Compound & Space group & Method & Result & experimental value \\
\hline
ordered LaI1.5Cl1.5 & P-6 & HSE06 with spin-orbit coupling & spin splitting at the conduction edge in HSE06 0.000 meV; band gap with spin-orbit coupling in HSE06 3.48 eV; spin splitting at the valence edge in HSE06 0.000 meV; linear coefficient of the conduction edge's spin splitting in HSE06 0.00 eV Å; Rashba coefficient of the valence edge in HSE06 0.03 eV Å; excess of the least direct gap over the band gap with spin-orbit coupling in HSE06 0.00 eV & - \\
Li7NTe2 & Fd-3m & HSE06 with spin-orbit coupling & spin splitting at the conduction edge in HSE06 0.000 meV; band gap with spin-orbit coupling in HSE06 0.79 eV; spin splitting at the valence edge in HSE06 0.000 meV; Rashba coefficient of the conduction edge in HSE06 0.00 eV Å; Rashba coefficient of the valence edge in HSE06 0.00 eV Å; excess of the least direct gap over the band gap with spin-orbit coupling in HSE06 0.00 eV & - \\
chalcopyrite ZnSnP2 & I-42d & HSE06 with spin-orbit coupling & spin splitting at the conduction edge in HSE06 0.000 meV; band gap with spin-orbit coupling in HSE06 1.71 eV; spin splitting at the valence edge in HSE06 0.000 meV; split-off energy of the valence edge in HSE06 0.104 eV; Rashba coefficient of the conduction edge in HSE06 0.01 eV Å; Rashba coefficient of the valence edge in HSE06 0.01 eV Å & band gap = 1.45 eV (chalcopyrite) \\
AgHg4Te4I & Cm & HSE06 with spin-orbit coupling & spin splitting at the conduction edge in HSE06 66 meV; Rashba coefficient of the conduction edge in HSE06 1.93 eV Å; share of the conduction edge's spins on one axis in HSE06 82 %; overall share of the conduction edge's spins on one axis in HSE06 81 %; valley splitting of the valence edge in HSE06 0.000 meV; excess of the least direct gap over the band gap with spin-orbit coupling in HSE06 0.00 eV & - \\
Sr3CaH4Br4 & P4mm & HSE06 with spin-orbit coupling & spin splitting at the conduction edge in HSE06 0.000 meV; band gap with spin-orbit coupling in HSE06 4.66 eV; spin splitting at the valence edge in HSE06 0.000 meV; Rashba coefficient of the conduction edge in HSE06 0.00 eV Å; Rashba coefficient of the valence edge in HSE06 0.01 eV Å; excess of the least direct gap over the band gap with spin-orbit coupling in HSE06 0.00 eV & - \\
CsAgPbF6 & P312 & HSE06 with spin-orbit coupling & spin splitting at the conduction edge in HSE06 0.000 meV; band gap with spin-orbit coupling in HSE06 2.99 eV; spin splitting at the valence edge in HSE06 8 meV; Rashba coefficient of the conduction edge in HSE06 0.00 eV Å; excess of the least direct gap over the band gap with spin-orbit coupling in HSE06 0.01 eV; valley splitting of the valence edge in HSE06 8 meV & - \\